{"compound": "otherwise H-terminated Si(001)-(2×1)", "system": "reaction SnH3* + H* → SnH2* + H2(g) (elimination from an adsorbed fragment; the group's H leaves with the other site's H) at the two atoms of one dimer (Ge-SnH3 and Ge-H), 2.36 nm² cell", "method": "HSE06-D3(BJ)//r2SCAN+rVV10", "remark": "not checked against measurements; the path ends above the lowest product, and the step's own rise may be far lower; the path's product lies well above the lowest", "overall barrier height including desorption, max(Ej − Ei) over all states i and later states j [eV]": 1.78}